Simulation summary

compound	space group	case	method	remark	result
interstitial H near the interface of HfO2 on In-terminated InP(001)	-	1.3 Å into the InP from interface 2, the lower cation-terminated (001) face of InP against HfO2, bonded to 1 O at charge +1, bonded to 1 Hf + 1 In at charge -1, Fermi level at the VBM of InP, against H2 molecules	r2SCAN	one site in one model; not checked against measurements	defect formation energy E_f for q = 0 1.59 eV
amorphous Ga-Zn oxide (Ga:Zn = 1:5)	-	Zn atom (bonded to 4 O at 1.88 to 2.04 Å), defect-free, quenched sample 4	r2SCAN	such values missed their lab check; a learned potential made the glass	nuclear quadrupole coupling constant C_Q of ⁶⁷Zn 24.3 MHz; asymmetry parameter η of the electric field gradient tensor 0.21
slab model of the orthorhombic Pbcn ZrO₂ (100) surface (free-standing, 6 cation layers)	-	both surfaces with 1 × (2 F in place of one O) per 29 Å² cell each, indexed to a 5.0 Å × 5.6 Å × 5.2 Å cell	r²SCAN+rVV10	not checked against measurements; the Pbcn crystal isn't quite a minimum	distance between cation planes 1 and 2, counting inward from the surface (average of top and bottom faces) 2.364 Å; distance between cation planes 2 and 3, counting inward from the surface (average of top and bottom faces) 2.595 Å; distance between cation planes 3 and 4, counting inward from the surface (average of top and bottom faces) 2.389 Å
Nb₄N₃	I4/mmm	Fe dissolved, rich limits from the elemental reference phases or the onset of spontaneous vacancy formation, neglecting secondary compound phases	PBEsol on r²SCAN geometries	not checked against measurements	Q_int (equilibrium, Nb-rich, from the most stable site) 3.71 eV; Q_int (equilibrium, N-rich, from the most stable site) 5.75 eV
transition state of the gas-phase ligand exchange MoO2I2 + Al(N(CH3)2)3 → MoO2(N(CH3)2)I + Al(N(CH3)2)2I	-	step 2 of the 2-step singlet mechanism	ωB97X-D3(BJ)	-	Mo-I internuclear distance for the bond broken in going from reactants to products 2.92 Å; Mo-I Mayer bond order (bond broken by the reaction) 0.70; Al-N internuclear distance for the bond broken in going from reactants to products 1.94 Å; Al-N Mayer bond order (bond broken by the reaction) 0.57; Mo–N distance (bond formed in the reaction) 2.14 Å; Mayer bond order of the Mo–N bond formed in the reaction 0.59
hydroxylated wurtzite ZnO(10-10), with 3.0 terminal OH, 3.0 bridging OH and 3.0 H2O per nm²	-	surface O atom (bonded to Zn, and to W of the adsorbate; 0.2 Å above the adsorbate-free surface's top heavy atom) beside the adsorbed product of the step O-H* + WF6 → O-WF5* + HF, coverage 0.75 per nm²	HSE06 ΔSCF on r²SCAN+rVV10 geometries	its lab check passed, but had no case like this; the product may have lower forms; less sure, as electrons probably drifted into a level that the hole pulls down	O 1s binding energy (referenced to the vacuum level of the adsorbate-free surface, calibrated to one measured line) 536.77 eV; O 1s relative binding energy (substrate line set to zero) 1.81 eV
Si–H bond oxidation in SiH₃-H by aqueous ClO⁻	-	3 additional explicit water molecules, 1 M etchant, stepwise oxidation	PBE0-D3(BJ)/SMD//B3LYP-D4	this method missed its lab check; no saddle was found, so a constrained structure stands in for it	ΔG_TS1 relative to the sum of the isolated reactants (Si–O bond making, T = 25 °C) 58.6 kJ/mol
hydroxylated α-Al₂O₃(0001) surface with 15.3 bridging OH groups per nm²	-	F atom (in a molecule with no bond to the surface; bonded to Cl; accepting 2 H bonds from O; one of 2 alike) of intact adsorbed ClF3, at a coverage of 0.73/nm²	HSE06 ΔSCF on r²SCAN+rVV10 geometries	its lab check passed, but had no case like this; less sure, as electrons probably drifted into a level that the hole pulls down	F 1s binding energy (referenced to the vacuum level of the adsorbate-free surface, calibrated to one measured line) 689.31 eV
O-atom transfer NiCl₂(g) + N₂O(g) → NiOCl₂(g) + N₂(g)	-	-	ωB97M-V//ωB97X-D3(BJ)	-	Eckart tunneling factor at the highest transition state (100 °C, quintet path) 1.1; Eckart tunneling factor at the highest transition state (200 °C, quintet path) 1.1; Eckart tunneling factor at the highest transition state (300 °C, quintet path) 1; Eckart tunneling factor at the highest transition state (400 °C, quintet path) 1
SiH₃CH₃(a) → SiH₂CH₃(a) + H(a) on the Si-terminated (110) face of Mo₅Si₃	-	-	optB88-vdW//rev-vdW-DF2	the same calculation in rev-vdW-DF2 missed its lab check; the barrier may be too low, as DFT didn't follow the whole path; it probably has a faster way to split	forward activation barrier from the adsorbed reactant 0.02 eV; apparent activation energy relative to the gas-phase reactant -1.12 eV
gaseous MoSCl	-	name: chlorosulfidomolybdenum	G0W0@ωB97X-D3(BJ)//ωB97X-D3(BJ)	not checked against measurements	ionisation energy of occupied level 1, counted from the highest, degenerate levels grouped 8.7 eV; ionisation energy of occupied level 2, counted from the highest, degenerate levels grouped 9.7 eV; ionisation energy of occupied level 3, counted from the highest, degenerate levels grouped 10.5 eV; ionisation energy of occupied level 4, counted from the highest, degenerate levels grouped 10.8 eV; ionisation energy of occupied level 5, counted from the highest, degenerate levels grouped 10.8 eV; ionisation energy of occupied level 6, counted from the highest, degenerate levels grouped 11.0 eV
C interstitial near the SiO₂/Si(001) interface (model 2)	-	interface 1, 1.3 Å deep in Si, 3 bonded Si neighbours when charged +1, 3 when charged -2	TASK	one site in one model; one charge is only metastable; its rebonding leaves an atom further out short of a bond; the same calculation in HSE06 missed its lab check	Fermi energy relative to the Si VBM at which charge states -1 and -2 are equally stable 1.33 eV
4H-SiC	-	complex formed by a boron-for-silicon substitution and a gallium-for-silicon substitution, 4H polytype, -1 charge state, C1 symmetry	HSE06 at r²SCAN's lattice	-	shortest B–C bond length at the defect (96-site supercell, single k-point) 1.678 Å
Mg₃CdTe₄	P4̄3m	silicon-for-cadmium substitution, ordered alloy	HSE06	-	highest stable charge q 2 e
diffusion of the pair of substitutional S and a vacancy on Ni sites in bulk fluorite NiSi2	-	-	PBEsol	not checked against measurements; the defect's lowest form includes an antisite, and might come apart; a path might leave an antisite behind	migration energy barrier 2.31 eV
amorphous In-Zn-O with In:Zn = 2:1	-	O atom (bonded to 2 In and 2 Zn; to 2 In and 3 Zn without the defect; 3.76 Å from the defect) at interstitial H (charge -1; as H on metal; nearest metals In at 1.8 Å, In at 2.0 Å, Zn at 2.9 Å, Zn at 3.1 Å and In at 3.4 Å)	r2SCAN	not checked against measurements; a learned potential made the glass; usually not the lowest form at this charge; without the cell's charged background, about 0.2 eV higher per unit of positive charge; with the core hole its sign may differ	O 1s binding energy shift in the initial-state approximation, relative to the O mean in the pristine film 0.11 eV; defect-induced initial-state shift in the O 1s binding energy of the same atom 0.22 eV
tetragonal (P42/nmc) Hf0.5Zr0.5O2 with Pr on 6.25% of the cation sites and compensating vacancies on 1.56% of the O sites	-	stress-free, one quasi-random Hf15Zr15Pr2O63 cell	r²SCAN+rVV10	the tetragonal cell is distorted, and is tetragonal only on average	volume per cation site 33.92 Å³
bare θ-TaN(0001), ending in Ta	-	ordered monolayer of the thiol C12H26S (R-SH → RS* + ½ H2, R = dodecyl), 5.38 molecules per nm², 2 per cell	optB88-vdW on rev-vdW-DF2 geometries	not checked against measurements; noisy by about 0.05 eV	work function Φ of the uncoated substrate 5.27 eV
Mo/o-Hf₀.₅Zr₀.₅O₂/Mo stack in short circuit ((001)-oriented Pca2_1 film, (110)-oriented metal)	-	8 cation layers thick, ordered alloy, bcc Mo strained to match the film, abrupt single-domain model, polarization referenced to cubic fluorite, 1/2 O added per outermost cation at the top interface	r²SCAN+rVV10	not checked against measurements; such voltages were far off in lab checks, mostly with the wrong sign	V_built-in (top-electrode minus bottom-electrode electron barrier, zero electric displacement) -0.07 V
a shorted capacitor of polar (Pca21) Hf0.5Zr0.5O2 (111) between Pt(111) electrodes	-	6 cation planes thick, ordered alloy, fcc Pt strained to fit the film, abrupt single-domain model, polarization counted from cubic fluorite, with 1/2 O added for each outermost cation at its top interface, polarized toward the top interface	PBEsol with a finer k-mesh on r²SCAN+rVV10 geometries	the same calculation in HSE06 missed its lab check; an electrode reconstructed; the film became distorted at an interface	n-type Schottky barrier with polarisation pointing away from the interface 2.33 eV; electron injection barrier at the electrode to which the polarization points 3.17 eV; E_F − E_V at the interface that the polarisation points away from 1.75 eV; hole Schottky barrier height with polarization pointing toward the interface 0.90 eV
HfC	Fm3̄m	[110] tensile deformation with full transverse and shear relaxation	r2SCAN	not checked against measurements; in r2SCAN an instability sets in before the peak	ε_eng at peak tensile stress 27.5 %
amorphous In-Ga oxide (In:Ga = 2:1)	-	H atom (neighbours Ga at 1.75 Å (which has 4 O), In at 2.02 Å (5 O), In at 2.17 Å (5 O); nearest O at 2.45 and 2.57 Å) at an O vacancy holding one H (charge +1; as H on metal; the missing O was bonded to 2 In and 2 Ga; nearest metals Ga at 2.0 Å, In at 2.0 Å, In at 2.2 Å, Ga at 2.5 Å and Ga at 3.7 Å)	HSE06 on r²SCAN geometries	such values missed their lab check, which had only other elements; a learned potential made the glass	²H QCC (C_Q) -0.041 MHz; asymmetry parameter η of the electric field gradient tensor 0.28
intermediate species in the vapor-phase ligand exchange of IrH₃F₃ with SiH₄ producing IrH₄F₂ and SiH₃F	-	S = 3/2, reacting bonds limited to Ir-F (old) and Si-F (new)	PW6B95-D3(BJ)//ωB97X-D3(BJ)	not checked against measurements; a species has a lower, rearranged form; strong spin-orbit coupling is left out; a species is a high-lying quartet, not what would really form	enthalpy change from the free reactants at 298 K -65.2 kJ/mol
single oxygen vacancy with an added NH unit near the amorphous HfO₂/amorphous In₃GaZn₂O₈ heterointerface	-	depth in a-In₃GaZn₂O₈ = 0.5 Å, relative to interface 1	r2SCAN	one site in one model; a metastable level in HSE06; the glass itself may hold the carrier; the passivant doesn't stay bonded at the defect; includes a wider rearrangement of the stack; its depth differs with its charge; the same calculation in HSE06 missed its lab check	(+2/+1) charge transition level above the VBM of amorphous In₃GaZn₂O₈ 0.24 eV